Computed values

At the HSE06 level, Sr on C's site in C (Fd-3m) (charge +1, 3 unpaired electrons) (remark: from a small supercell, whose images affect the defect strongly) shows an on-site IFC of Sr (softest axis) of 25.3 eV/Å², an intermediate principal on-site spring constant k_mid of strontium of 34.3 eV/Å² and a largest eigenvalue of the on-site force-constant matrix of Sr of 34.9 eV/Å².